NiAl (Pm-3m, no. 221), H-O pair, with H interstitial and O substituting off-center for Ni,, CsCl structure type, 108 lattice sites, pair separation 4.10 Å, no common host nearest neighbours, H with 2 Ni nearest neighbours, O with 4 Al and 1 Ni / r2SCAN / displacement of O off the lattice site: 1.17 Å